Task: estimate the r2SCAN result for ScPtCu2 [Pmmn].
Answer: ΔHf -0.61 eV per atom

Task: estimate the r²SCAN+rVV10 result for the (101) face of Be₂GeSiP₄ [#82].
Answer: surface energy per unit area 1.38 J/m²

Task: estimate the r2SCAN result for Ba₁₇CdCr₁₂S₃₆ [#1].
Answer: density 4.46 g/cm3, energy relative to competing phases 44 meV atom⁻¹ and atomisation energy per atom 4.52 eV per atom

Q: What does r2SCAN give for Sc6Fe2Tl [Immm]?
A: The cell volume per atom is 21.0 Å^3/atom.

Task: estimate the HSE06 result for Sc₂(CN₂)₃ [#167].
Answer: ΔHf -0.78 eV per atom

Task: estimate the r2SCAN result for LiMg₆ScO₈ [#225].
Answer: magnetic moment per atom 0.00 μB/atom

Q: What does r2SCAN give for Hf₄FeN₂ [#63] (remark: the magnetic order is undecided)?
A: The magnetic moment per atom is 0.00 μB/atom.

Task: estimate the r2SCAN result for the (131) face of Sc₃PN [#63].
Answer: surface energy per unit area 1.33 J/m²

Q: What does r2SCAN give for the (010) face of CsSnS₃ [#2]?
A: The ionisation energy is 4.87 eV.

Q: What does r²SCAN+U+rVV10 give for CrOF [#59]?
A: The maximum local magnetic moment is 2.45 μ_B, the μ0M is 0.00 T and the energetic preference for ferromagnetism over the lowest-lying alternative ordering is -1 meV per magnetic atom.

Task: estimate the r2SCAN result for Zn₁₆RhSi₁₅O₄₈ [#1].
Answer: bulk modulus B0 83 GPa

Task: estimate the HSE06 result for Ga₂SiTe [#122].
Answer: calculated direct band gap 1.57 eV and calculated band-gap energy (incl. SOC) 1.29 eV

Task: estimate the r²SCAN+rVV10 result for Sc₂BiO [#194].
Answer: bulk modulus B0 106 GPa

Q: What does r2SCAN give for ZrCu₃Si₂ [#12]?
A: The magnetic moment per atom is 0.00 μB/atom.

Q: What does r2SCAN give for Ti₆ZnGa [#25]?
A: The cell volume per atom is 16.5 Å^3/atom.

Q: What does r2SCAN give for the nitrogen interstitial in Ti₅VC₆ [#12]?
A: The change in total magnetization of the cell upon insertion of one N atom is 0.00 μ_B.